According to r²SCAN+rVV10, C4H6CdO6 (P-1, no. 2) has an exfoliation energy without layer relaxation of 42.0 meV/Å^2, a repeat distance per layer in the bulk of 2.99 Å and a distance of closest approach between atoms of different layers of 1.64 Å. According to r²SCAN with HSE06 band edges, K on Ba's site in Ba2Zr7O16 (R-3) (in the growth that favours it most) (remark: further charges may be stable) has a formation energy in the -1 charge state with the Fermi level at the valence band maximum of 1.87 eV. At the r²SCAN with HSE06 band edges level, Sb on Sn's site in La2SnS5 (Pbam) (in the growth that favours it most) shows a formation energy in the +1 charge state with the Fermi level at the valence band maximum of -0.21 eV, a formation energy in the 0 charge state with the Fermi level at the valence band maximum of 0.20 eV and a formation energy in the -1 charge state with the Fermi level at the valence band maximum of 0.73 eV. According to r²SCAN with HSE06 band edges, a vacant hydrogen site in α-KHF2 has a no. of unpaired e⁻ (charge +1) of 0.00, a no. of unpaired e⁻ (charge 0) of 1 and a no. of unpaired e⁻ (charge -1) of 0.00.